First-principles data

Q: What does rev-vdW-DF2 give for the band of the Si-O stretch of OH bonded to Si (mixed with the bend of OH bonded to Si; motion of the slab's own bonds; the higher in wavenumber of 2 such; one mode per cell) at the reacting site before the step O-H* + SiMe3(NEt2) → O-SiMe2(NEt2)* + CH4 on a-SiO<sub>2</sub> terminated by OH at an areal density of 4.1 nm⁻² (1.5 nm² supercell) (remark: one small patch, and a learned potential made the glass)?
A: The average bond length for the stretching mode is 1.607 Å.